DFT results

| compound | symmetry | case | method | mean atomic volume [Å³ per atom] |
|---|---|---|---|---|
| rhombohedral In1 N2 Sc1 | R3m, #160 | at 10 GPa | PBEsol | 13.9 |